Computed values

ferroelectric LiTaO₃, Au_Ta by DD-RSH-CAM (remark: spin-orbit coupling matters here, and is left out; less sure for a partly filled d or f shell; a charge may not be stable) → (2-/3-) defect level above the top of the valence band 3.98 eV, (2-/3-) defect level below the bottom of the conduction band 2.56 eV, (3-/4-) defect level above the top of the valence band 4.22 eV, (3-/4-) defect level below the bottom of the conduction band 2.33 eV
hexagonal Ru (space group P6₃/mmc, #194), randomly distributed substitutional Co on Ru sites, defect-to-lattice-site ratio 3.1:100, initial spin moments aligned parallel by GGA-PBEsol → approximate Ru share of the projected DOS at the Fermi level 94 %, approximate Co share of the projected DOS at the Fermi level 6 %
alpha-Al2O3 (space group R-3c), F on O's site next to interstitial H, net spin 0 μB at charge +2 and 1 μB at charge +1, in a metastable form at charge +2 by HSE06 + one-dimensional multiphonon theory (remark: one charge is never the lowest (negative U); the pair isn't bound at some charges; one vibration describes it poorly; from an extrapolated curve; other routes probably dominate; such values missed their lab check badly, and real capture can be far faster) → direct multiphonon-emission cross section for conduction-band electron capture at 300 K, q = +2 4.2e-17 cm², direct multiphonon-emission cross section for conduction-band electron capture at 150 K, q = +2 7e-17 cm², direct multiphonon-emission cross section for conduction-band electron capture at 450 K, q = +2 5.9e-17 cm², electron trapping coefficient at 300 K via direct multiphonon emission, trap charge state +2 prior to capture 8e-10 cm³/s, Eσ for electron capture near 300 K, initial charge state q = +2 0.00 eV
hexagonal BN, B_N, spin state with total moment 0 μB for defect charge 0 and 1 μB for defect charge -1 by HSE (remark: such barriers missed their lab check, and real ones can be far lower) → Marcus barrier for electron capture in charge state 0 2.08 eV